Calculated properties

Q: What does RPBE on rescaled r²SCAN geometries give for the V_B–H complex in ZrB2 (zirconium boride) (space group P6/mmm, #191) (H adjacent to 1 B) (remark: not checked against measurements)?
A: The binding energy of interstitial H to the vacancy (positive if they attract, without zero-point energy) is 1.82 eV and the binding energy of interstitial H to the vacancy (positive if they attract, with zero-point energy from r2SCAN) is 1.89 eV.

Task: estimate the r²SCAN+rVV10 on rescaled r²SCAN geometries result for the V_C–H complex in V2AlC (vanadium aluminium carbide) (space group P63/mmc, #194) (H adjacent to 6 V) (remark: not checked against measurements).
Answer: binding energy of interstitial H to the vacancy (positive if they attract, without zero-point energy) 1.21 eV and binding energy of interstitial H to the vacancy (positive if they attract, with zero-point energy from r2SCAN) 1.21 eV

Task: estimate the r2SCAN result for H trapped at a vacancy of C in MoC (space group P-6m2) (H next to 6 Mo and 8 C) (remark: not checked against measurements).
Answer: binding energy of interstitial H to the vacancy (positive if they attract, without zero-point energy) 0.58 eV and binding energy of interstitial H to the vacancy (positive if they attract, with zero-point energy) 0.72 eV

Task: estimate the RPBE on rescaled r²SCAN geometries result for the V_C–H complex in tantalum aluminum carbide (Ta2AlC) (space group P63/mmc, #194) (H adjacent to 6 Ta) (remark: not checked against measurements).
Answer: binding energy of interstitial H to the vacancy (positive if they attract, without zero-point energy) 0.90 eV and binding energy of interstitial H to the vacancy (positive if they attract, with zero-point energy from r2SCAN) 0.93 eV

Task: estimate the PBEsol on rescaled r²SCAN geometries result for H trapped at a vacancy of Ru in RuAl (space group Pm-3m) (H next to 1 Ru) (remark: not checked against measurements).
Answer: binding energy of interstitial H to the vacancy (positive if they attract, without zero-point energy) 0.54 eV and binding energy of interstitial H to the vacancy (positive if they attract, with zero-point energy from r2SCAN) 0.60 eV

Q: What does r2SCAN give for H trapped at a vacancy of Mo in Mo3Si (space group Pm-3n) (H next to 3 Mo and 1 Si) (remark: not checked against measurements)?
A: The binding energy of interstitial H to the vacancy (positive if they attract, without zero-point energy) is 1.04 eV and the binding energy of interstitial H to the vacancy (positive if they attract, with zero-point energy) is 1.10 eV.

Task: estimate the PBEsol on rescaled r²SCAN geometries result for the V_Ru–H complex in RuSi (ruthenium monosilicide) (space group Pm-3m, #221) (1 Ru and 4 Si around the hydrogen atom) (remark: not checked against measurements).
Answer: binding energy of interstitial H to the vacancy (positive if they attract, without zero-point energy) 0.97 eV and binding energy of interstitial H to the vacancy (positive if they attract, with zero-point energy from r2SCAN) 1.00 eV

Q: What does RPBE on rescaled r²SCAN geometries give for the V_Ti–H complex in titanium aluminum carbide (Ti2AlC) (space group P63/mmc, #194) (H coordinated by 3 Ti, one Al displaced from its lattice site onto the Ti sublattice) (remark: not checked against measurements; the lone vacancy reconstructs, with one Al atom moved from its own site to a site of Ti)?
A: The binding energy of interstitial H to the vacancy (positive if they attract, without zero-point energy) is 0.72 eV and the binding energy of interstitial H to the vacancy (positive if they attract, with zero-point energy from r2SCAN) is 0.76 eV.

Q: What does r²SCAN+rVV10 on rescaled r²SCAN geometries give for the V_Ni–H complex in Ni3Al (trinickel aluminide) (space group Pm-3m, #221) (H adjacent to 5 Ni) (remark: not checked against measurements; run without spin, though r2SCAN would give the crystal moments)?
A: The binding energy of interstitial H to the vacancy (positive if they attract, without zero-point energy) is 0.29 eV and the binding energy of interstitial H to the vacancy (positive if they attract, with zero-point energy from r2SCAN) is 0.29 eV.

Task: estimate the r2SCAN result for the V_Ru–H complex in intermetallic RuTi (space group Pm-3m, #221) (1 Ru and 4 Ti around the hydrogen atom) (remark: not checked against measurements).
Answer: binding energy of interstitial H to the vacancy (positive if they attract, without zero-point energy) 0.98 eV and binding energy of interstitial H to the vacancy (positive if they attract, with zero-point energy) 1.01 eV

Task: estimate the PBEsol on rescaled r²SCAN geometries result for H trapped at a vacancy of N in Ti2CN (space group I41/amd) (H next to 6 Ti) (remark: not checked against measurements).
Answer: binding energy of interstitial H to the vacancy (positive if they attract, without zero-point energy) 2.11 eV and binding energy of interstitial H to the vacancy (positive if they attract, with zero-point energy from r2SCAN) 2.27 eV

Q: What does r²SCAN+rVV10 on rescaled r²SCAN geometries give for the V_W–H complex in WC (tungsten monocarbide) (space group P-6m2, #187) (H adjacent to 1 C) (remark: not checked against measurements)?
A: The binding energy of interstitial H to the vacancy (positive if they attract, without zero-point energy) is 0.90 eV and the binding energy of interstitial H to the vacancy (positive if they attract, with zero-point energy from r2SCAN) is 0.93 eV.

Q: What does r2SCAN give for the V_Ti–H complex in TiN (titanium(III) nitride) (space group Fm-3m, #225) (H adjacent to 1 N) (remark: not checked against measurements)?
A: The binding energy of interstitial H to the vacancy (positive if they attract, without zero-point energy) is 1.84 eV and the binding energy of interstitial H to the vacancy (positive if they attract, with zero-point energy) is 1.80 eV.

Task: estimate the r²SCAN+rVV10 on rescaled r²SCAN geometries result for vacancy-trapped hydrogen in Nb (columbium) (space group Im-3m, #229) (H adjacent to 5 Nb).
Answer: binding energy of interstitial H to the vacancy (positive if they attract, without zero-point energy) 0.34 eV and binding energy of interstitial H to the vacancy (positive if they attract, with zero-point energy from r2SCAN) 0.42 eV

Task: estimate the r²SCAN on rescaled RPBE geometries result for vacancy-trapped hydrogen in Co (cobalt metal) (space group P63/mmc, #194) (FM, H coordinated by 5 Co) (remark: this functional tends to overestimate metals' moments).
Answer: binding energy of interstitial H to the vacancy (positive if they attract, without zero-point energy) 0.20 eV and binding energy of interstitial H to the vacancy (positive if they attract, with zero-point energy from RPBE) 0.22 eV

Task: estimate the r2SCAN result for the V_Ru–H complex in RuO2 (ruthenia) (space group P42/mnm, #136) (H adjacent to 1 O) (remark: not checked against measurements; run without spin, though r2SCAN would give the crystal moments; it has a very soft mode at the vacancy, so its vibrations are rough).
Answer: binding energy of interstitial H to the vacancy (positive if they attract, with zero-point energy) 1.36 eV

Task: estimate the r2SCAN result for the V_N–H complex in V2N (divanadium nitride) (space group P-31m, #162) (energetically most favorable N site, H adjacent to 6 V) (remark: not checked against measurements).
Answer: binding energy of interstitial H to the vacancy (positive if they attract, without zero-point energy) 0.62 eV and binding energy of interstitial H to the vacancy (positive if they attract, with zero-point energy) 0.61 eV

Q: What does PBEsol on rescaled r²SCAN geometries give for the V_Mo–H complex in Mo2C (molybdenum hemicarbide) (space group Pbcn, #60) (3 Mo and 1 C around the hydrogen atom) (remark: not checked against measurements)?
A: The binding energy of interstitial H to the vacancy (positive if they attract, without zero-point energy) is 0.29 eV and the binding energy of interstitial H to the vacancy (positive if they attract, with zero-point energy from r2SCAN) is 0.24 eV.

Q: What does r2SCAN give for the V_Os–H complex in intermetallic OsAl (space group Pm-3m, #221) (1 Os and 4 Al around the hydrogen atom) (remark: not checked against measurements)?
A: The binding energy of interstitial H to the vacancy (positive if they attract, without zero-point energy) is 0.81 eV and the binding energy of interstitial H to the vacancy (positive if they attract, with zero-point energy) is 0.86 eV.

Q: What does r²SCAN+rVV10 on rescaled r²SCAN geometries give for the V_Ni–H complex in Ni2Si (dinickel silicide) (space group Pnma, #62) (minimum-energy V_Ni site, local environment of H: 2 Ni, 1 Si) (remark: not checked against measurements; includes the vacancy's move to another kind of site)?
A: The binding energy of interstitial H to the vacancy (positive if they attract, without zero-point energy) is 0.37 eV and the binding energy of interstitial H to the vacancy (positive if they attract, with zero-point energy from r2SCAN) is 0.34 eV.

Q: What does r²SCAN+rVV10 on rescaled r²SCAN geometries give for the V_Pd–H complex in Pd2Si (dipalladium silicide) (space group P-62m, #189) (lowest in energy of the symmetry-distinct Pd sites, H–Pd coordination number 2) (remark: not checked against measurements)?
A: The binding energy of interstitial H to the vacancy (positive if they attract, without zero-point energy) is 0.40 eV and the binding energy of interstitial H to the vacancy (positive if they attract, with zero-point energy from r2SCAN) is 0.38 eV.

Task: estimate the r²SCAN+rVV10 on rescaled r²SCAN geometries result for the V_Al–H complex in RhAl (rhodium aluminide) (space group Pm-3m, #221) (2 Rh and 1 Al around the hydrogen atom) (remark: not checked against measurements).
Answer: binding energy of interstitial H to the vacancy (positive if they attract, without zero-point energy) 1.01 eV and binding energy of interstitial H to the vacancy (positive if they attract, with zero-point energy from r2SCAN) 1.02 eV